Computed values

1. amorphous ZrO2 covered by Ni3Ir: DFT-r2SCAN (remark: a learned potential made the glass; this method failed a lab check: effective work function on HfO₂) metal gate effective work function 4.465 eV
2. amorphous ZrO2 covered by crystalline W3YN4, with 4.5 interfacial O atoms per nm²: DFT-r2SCAN (remark: a learned potential made the glass; this method failed its lab check) metal gate effective work function 4.086 eV
3. amorphous ZrO2 covered by PdZr: DFT-r2SCAN (remark: a learned potential made the glass; this method failed a lab check: effective work function on HfO₂) metal gate effective work function 3.813 eV
4. amorphous ZrO2 covered by MnSi3: DFT-r2SCAN (remark: a learned potential made the glass; this method failed a lab check: effective work function on HfO₂) metal gate effective work function 3.970 eV
5. crystalline Cr on amorphous HfO2: DFT-r2SCAN (remark: a learned potential made the glass; this method failed its lab check) metal gate effective work function 4.034 eV
6. largely disordered Tl3W on amorphous HfSiO4 with 2 O/nm² between them: DFT-r2SCAN (remark: a learned potential made the glass; this method failed its lab check) metal gate effective work function 4.356 eV
7. amorphous HfSiO4 covered by crystalline Ru3Ta, with 2 interfacial O atoms per nm²: DFT-r2SCAN (remark: a learned potential made the glass; this method failed its lab check) metal gate effective work function 4.734 eV
8. amorphous HfO2 covered by Nb3W: DFT-r2SCAN (remark: a learned potential made the glass; this method failed a lab check: effective work function on HfO₂) metal gate effective work function 3.781 eV
9. amorphous ZrO2 covered by Nb3W: DFT-r2SCAN (remark: a learned potential made the glass; this method failed a lab check: effective work function on HfO₂) metal gate effective work function 3.937 eV
10. amorphous Al2O3 covered by OsW: DFT-r2SCAN (remark: a learned potential made the glass; this method failed a lab check: effective work function on HfO₂) metal gate effective work function 4.275 eV
11. Ti3Nb on amorphous SiO2: DFT-r2SCAN (remark: a learned potential made the glass) metal gate effective work function 3.855 eV, metal work function after separation from the dielectric 3.575 eV, unrelaxed W_sep 3.583 J/m²
12. amorphous HfO2 covered by crystalline Cr3Mg, with 7 interfacial O atoms per nm²: DFT-r2SCAN (remark: a learned potential made the glass; this method failed its lab check) metal gate effective work function 3.835 eV